Task: estimate the RPBE result for B diffusion along the Σ7 (321)[-111] symmetric tilt grain boundary in bcc W (remark: the same calculation in r2SCAN missed its lab check).
Answer: E_segr vs the solute in its ground-state site in bulk W (<0 = bound) -3.22 eV